Simulation summary

Crystal & System & Method & Remark & Transition level above valence band of amorphous Al2O3 (0/-1) [eV] & Transition level below conduction band of amorphous Al2O3 (0/-1) [eV] \\
\hline
N_O near the Al$_2$O$_3$/Al$_{0.25}$Ga$_{0.75}$N(0001) interface & N-face (000$\bar{1}$) Al$_{0.25}$Ga$_{0.75}$N/a-Al$_2$O$_3$ interface 2, site 1.1 Å into the Al$_2$O$_3$, bonded to 3 Al & hybrid DFT (HSE06) & one site in one model; this method missed its lab check & 3.09 & 2.35 \\